{"compound": "polar orthorhombic (Pca21) HfO2 with Cd on 9.38% of the cation sites and compensating vacancies on 4.69% of the O sites", "system": "stress-free, one quasi-random Hf29Cd3O61 cell", "method": "r²SCAN+rVV10", "mean atomic charge of Cd from Bader analysis [e]": 1.32, "mean atomic charge of Hf from Bader analysis [e]": 2.72, "mean atomic charge of O from Bader analysis [e]": -1.36}
{"compound": "amorphous Ga2O3", "system": "Ga atom (neighbours O at 1.87, 1.90, 1.93, 1.96 and 1.99 Å; nearest metal Ga at 2.90 Å; 4.67 Å from the defect) at an O vacancy holding one H (charge 0; as H on metal; the missing O was bonded to 3 Ga; nearest metals Ga at 1.7 Å, Ga at 1.9 Å, Ga at 2.5 Å, Ga at 3.3 Å and Ga at 3.3 Å)", "method": "LAK on r²SCAN geometries", "remark": "a learned potential made the glass; this form is never the stable one in HSE06", "s contribution to the local spin moment in the PAW sphere [electrons]": 0.005, "p spin population ρ_p inside the atom's PAW sphere [electrons]": 0.004, "local d spin magnetization in the PAW sphere [electrons]": 0.001}